| crystal | symmetry | system | theory | remark | result |
|---|---|---|---|---|---|
| α-Al2O3 | R-3c | C on Al's site next to Si on Al's site, charge +1, C3 symmetry, atom: the defect's C, with 3 O as neighbours | r2SCAN | - | highest single-atom vibrational wavenumber with all other atoms frozen 974 cm^-1; Einstein wavenumber along the intermediate principal axis (all other atoms fixed) 971 cm^-1; Einstein wavenumber along the softest principal axis (all other atoms fixed) 582 cm^-1 |
| 4H-silicon carbide | - | Si antisite on the C site next to substitutional Ti on the Si site (Si_C–Ti_Si), 4H polytype, charge +1, C3v symmetry, atom: the defect's Si, with 3 Si and 1 Ti as neighbours | HSE06 at r2SCAN's lattice | - | highest single-atom vibrational wavenumber with all other atoms frozen 461 cm^-1 |
| wurtzite aluminum nitride | - | substitutional Hf on the Al site next to substitutional O on the N site (Hf_Al–O_N), charge 0, Cs symmetry, atom: the defect's O, with 3 Al and 1 Hf as neighbours | PBEsol at r2SCAN's lattice | - | highest single-atom vibrational wavenumber with all other atoms frozen 678 cm^-1 |
| zinc-blende gallium arsenide | - | substitutional O on the As site next to a H interstitial defect (O_As–H_i), charge 0, C3v symmetry, atom: the defect's H, with 1 Ga as neighbours | r2SCAN | the cell may be too small | highest single-atom vibrational wavenumber with all other atoms frozen 2078 cm^-1; Einstein wavenumber along the intermediate principal axis (all other atoms fixed) 443 cm^-1; Einstein wavenumber along the softest principal axis (all other atoms fixed) 441 cm^-1 |
| wurtzite gallium nitride | - | substitutional S on the N site next to a vacancy on the Ga sublattice (S_N–V_Ga), charge +1, C3v symmetry, atom: the defect's S, with 3 Ga as neighbours | r2SCAN | the ground state's spin is unsure | highest single-atom vibrational wavenumber with all other atoms frozen 330 cm^-1; Einstein wavenumber along the intermediate principal axis (all other atoms fixed) 329 cm^-1; Einstein wavenumber along the softest principal axis (all other atoms fixed) 263 cm^-1 |
| rutile tin dioxide | P42/mnm, tetragonal | substitutional N on the O site (N_O), charge -1, C2v symmetry, atom: the defect's N, with 3 Sn as neighbours | r2SCAN | - | highest single-atom vibrational wavenumber with all other atoms frozen 843 cm^-1; Einstein wavenumber along the intermediate principal axis (all other atoms fixed) 690 cm^-1; Einstein wavenumber along the softest principal axis (all other atoms fixed) 263 cm^-1 |
| wurtzite BeO | P63mc | B on Be's site next to F on O's site, charge -1, C1 symmetry, atom: the defect's F, with 3 Be as neighbours | r2SCAN | - | highest single-atom vibrational wavenumber with all other atoms frozen 502 cm^-1; Einstein wavenumber along the intermediate principal axis (all other atoms fixed) 455 cm^-1; Einstein wavenumber along the softest principal axis (all other atoms fixed) 340 cm^-1 |
| c-boron nitride | - | substitutional O on the N site next to substitutional S on the N site (O_N–S_N), charge 0, Cs symmetry, atom: the defect's O, with 3 B as neighbours | RPBE at r2SCAN's lattice | - | highest single-atom vibrational wavenumber with all other atoms frozen 805 cm^-1 |
| diamond-cubic germanium | - | substitutional N dopant next to a substitutional N dopant (N_Ge–N_Ge), at the measured lattice, charge 0, D3d symmetry, atom: the other of the defect's two N, with 3 Ge as neighbours | r2SCAN | a nearby empty level may soften the modes too much; the cell may be too small | highest single-atom vibrational wavenumber with all other atoms frozen 542 cm^-1; Einstein wavenumber along the intermediate principal axis (all other atoms fixed) 541 cm^-1; Einstein wavenumber along the softest principal axis (all other atoms fixed) 250 cm^-1 |
| C | Fd-3m | O on C's site next to Sn on C's site, charge 0, Cs symmetry, atom: the defect's O, with 2 C and 1 Sn as neighbours | r2SCAN | - | highest single-atom vibrational wavenumber with all other atoms frozen 914 cm^-1; Einstein wavenumber along the intermediate principal axis (all other atoms fixed) 898 cm^-1; Einstein wavenumber along the softest principal axis (all other atoms fixed) 497 cm^-1 |
| argutite (germanium dioxide) | - | substitutional Si on the Ge site next to a vacancy on the Ge sublattice (Si_Ge–V_Ge), charge -2, C1 symmetry, atom: the defect's Si, with 6 O as neighbours | RPBE at r2SCAN's lattice | - | highest single-atom vibrational wavenumber with all other atoms frozen 514 cm^-1 |